* YCeK2S4 (P2/m): r2SCAN+rVV10 shifted to the HSE06 gap onset of direct absorption at 1 per μm 2.98 eV, calculated onset above band gap 0.13 eV, onset of direct absorption at 10 per μm 5.48 eV, direct absorption at 589 nm 0.00 per μm, efficiency of an ideal solar cell 0.5 μm thick by direct absorption 4.1 %
* Ga3Pd4Ca2Ge (P-4m2): r²SCAN elastic constant (C11) 111 GPa, elastic constant (C12) 61.8 GPa, elastic constant (C13) 99.4 GPa, elastic constant (C33) 119 GPa, elastic constant (C44) 30.4 GPa, elastic constant (C66) 7.8 GPa
* La8AsSe3S4 (R-3m): r2SCAN+rVV10 daylight through a 10 nm film 78 %, width of hyperbolic range 0.00 eV, mean interband ε2 from 800 to 2500 nm 17
* Y3Ag2 (I4/mmm): r²SCAN (remark: metallic, and in good metals electrons carry most of the heat) bulk over shear modulus 1.92, longitudinal sound speed 4.10 km/s, transverse sound speed 2.27 km/s, mean sound speed 2.53 km/s, Debye temperature 255 K, minimum lattice thermal conductivity 0.55 W/(m K)
* AgSr4F10 (R-3m): r²SCAN energy of formation -3.6 eV/atom
* ZnScSb2 (Cm): r²SCAN electrons per atom (filled shells, Sb 5p) 3.8, band centre from the Fermi level (filled shells, Sb 5p) -2.87 eV
* C15 Mg2Nd: r²SCAN absorption of a small sphere in water (400 to 700 nm) 21 μm²/μm³, absorption of a small sphere in water (700 to 1350 nm) 5.2 μm²/μm³
* Sr3WN3 (P63/m): r²SCAN absorption of a small sphere in water (400 to 700 nm) 9.0 μm²/μm³, absorption of a small sphere in water (700 to 1350 nm) 5.2 μm²/μm³